According to r²SCAN on HSE06 geometries, an In–vacancy defect pair (In_Ga–V_N) in gallium nitride GaN (charge +2, spin 1/2, about Cs symmetry, nucleus: Ga with 3 N at 1.88 to 1.89 Å, 3.32 Å from the atom with the most spin, mean of 2 alike) has a ⁶⁹Ga quadrupole coupling constant of 87.0 MHz and a ∫(ρ↑ − ρ↓) dV over the atom's Voronoi cell of 0.111 electrons.